[DFT (r2SCAN)] RhAsTe (Pmn21): average volume per atom = 20.6 A^3/atom
[r²SCAN linear response] B2 FeCo (Pm-3m), transition: Curie: mean-field Curie temperature from linear-response theory = 3075 K, Weiss temperature from linear-response exchange parameters = 2700 K, width of the magnon spectrum calculated by linear response = 1461 meV
[optB86b-vdW] RbSbO₃ (#148): density = 5.06 g cm⁻³
[DFT (PBE)] BaSmCuS₃ (#63): average volume per atom = 24.1 A^3/atom
[DFT (r2SCAN)] Be₂ScF₇ (#148): formation energy = -3.79 eV atom⁻¹
[DFT (r2SCAN)] V2SiB2 (P-6m2): net magnetization = 0.00 μB per atom
[DFT (r2SCAN)] KLi2GdN2 (P-3m1): average volume per atom = 14.1 A^3/atom
[DFT (PBE)] W₂IrB₆ (#63): density = 12.20 g cm⁻³, cohesive energy of the solid = 7.18 eV atom⁻¹, density of states at the Fermi level = 0.18 per eV per atom
[DFT (r2SCAN)] Sc5Cl4F11 (P4/mmm): computed minimum direct band gap = 4.45 eV
[DFT (r2SCAN)] Sc₃Al₂N₄ (#166): net magnetization = 0.00 μB per atom
[DFT (r2SCAN)] NiAsP (#4): net magnetization = 0.00 μB per atom
[r²SCAN+U] Pt₂CrO₆ (#136): largest atomic magnetic moment = 2.17 μ_B, magnetic polarization J = 0.25 T, absolute spin polarisation at the Fermi level = 99 %, energetic preference for ferromagnetism over the lowest-lying alternative ordering = 41 meV per magnetic atom
[DFT (PBE)] Sc₂Ir₅AlB₂ (#127): net magnetization = 0.00 μB per atom
[DFT (PBE)] MgB₇ (#65): G = 134 GPa, Young's modulus (Y) = 318 GPa
[hybrid DFT (HSE06)] Cs₃V₇O₁₆ (#160): HSE06 band gap = 1.14 eV
[DFT (PBE)] Ta₁₃Sn₃ (#202): density = 14.99 g cm⁻³, energy above the convex hull of competing phases = -31 meV atom⁻¹, cohesive energy of the solid = 7.26 eV atom⁻¹, density of states at the Fermi level = 1.13 per eV per atom
[DFT (r2SCAN)] LiBeB (#11): average volume per atom = 10.6 A^3/atom
[r²SCAN+rVV10] SrMg2As2 (P-3m1): density = 3.84 g cm⁻³, energy above the convex hull of competing phases = -130 meV atom⁻¹, cohesive energy of the solid = 3.50 eV atom⁻¹
[hybrid DFT (HSE06)] Cr(OH)₂ (#98): computed minimum direct band gap = 3.74 eV
[DFT (r2SCAN)] ScRh₂Al₃ (#123) (remark: the magnetic order is undecided): largest atomic magnetic moment = 0.32 μ_B, magnetic polarization J = 0.07 T, absolute spin polarisation at the Fermi level = 6 %, energetic preference for ferromagnetism over the lowest-lying alternative ordering = -2 meV per magnetic atom
[HSE06+D3] Nb₄O₅I₁₀ (#5): net magnetization = 0.00 μB per atom
[r²SCAN+rVV10] MgZrF₆ (#148): density = 3.48 g cm⁻³, energy above the convex hull of competing phases = 18 meV atom⁻¹, cohesive energy of the solid = 5.63 eV atom⁻¹
[DFT (r2SCAN)] CeAgSi (#186): formation energy = -0.56 eV atom⁻¹
[DFT (r2SCAN)] Sb2O5 (P-1): formation energy = -1.28 eV atom⁻¹; vs measured: Sb2O5 (C2/c): formation enthalpy -971.9 kJ/mol (298 K)